Simulation summary

Formula & Space group & Functional & Bulk modulus [GPa] \\
\hline
C15H10KNO5 & P21 & r2SCAN+rVV10 & 24 \\
tetragonal Zr$_3$Mn$_2$Al & P4/mmm & r2SCAN & 92 \\
orthorhombic Sr$_2$OI$_2$ & Ibam & r2SCAN+rVV10 & 30 \\
orthorhombic RbCl$_3$ & Pnma & r2SCAN+rVV10 & 16 \\
BaSi7P10 & P1 & r2SCAN & 59 \\
monoclinic Y$_6$SnAs$_2$Te$_3$ & C2/m & r2SCAN+rVV10 & 69 \\
monoclinic Ba$_2$Sr$_3$Si$_4$ & P2$_1$/c & r2SCAN & 34 \\
tetragonal Cr$_8$Ru & I4/mmm & r2SCAN & 129 \\
orthorhombic CsLuZnS$_3$ & Cmcm & r2SCAN+rVV10 & 36 \\
cubic YPdPt$_4$ & F$\bar{4}$3m & r2SCAN & 195 \\
tetragonal Ba$_4$InSb$_4$ & P4$_2$/nmc & r2SCAN+rVV10 & 33 \\
tetragonal V$_5$B$_2$P & I4/mcm & r2SCAN & 255 \\
trigonal SrMnSbO$_6$ & P312 & r2SCAN+U & 102 \\
tetragonal Ba$_9$Ge$_4$O & I4/m & r2SCAN & 27 \\
hexagonal Nb$_4$AlC$_2$S & P$\bar{6}$m2 & r2SCAN & 189 \\
monoclinic La$_3$Pd$_4$Al$_2$ & C2/m & r2SCAN & 85 \\